First-principles data

Within DFT (PBEsol), Ti₂Mn₄NiAl₃ (space group R-3m, #166) is found to have an incompressibility of 175 GPa.
Within r2SCAN+U, mercury titanate (HgTiO₃) (space group R-3, #148) is found to have a heat of formation of -2.11 eV atom⁻¹.
Within r2SCAN+DMFT at 300 K, Ba₄Os₃O₁₂ (space group R-3m, #166) (double counting: following, bands: r2scan, kelvin: 300) is found to have a smaller of the magnetic-ion shares of the valence and conduction band edge states in DMFT, taken as 0 when no gap exists or a wide band sets it of 0.00 %.
Within r2SCAN+rVV10, NiSnTe₃ (space group P3, #143) is found to have a heat of formation of -0.23 eV atom⁻¹.